crystal, symmetry, system, method, remark, surface energy per unit area [J/m²]
orthorhombic MoNbN2(012) slab, #59, -, r²SCAN, -, 1.65
monoclinic InMg2AgSe4(001) slab, #8, -, r²SCAN+rVV10, -, 0.53
monoclinic SnNa2TeO6(001) slab, #14, -, r²SCAN, may be polar, 1.53
cubic Ni21Ce2B6(100) slab, #225, no spin, r²SCAN, -, 2.20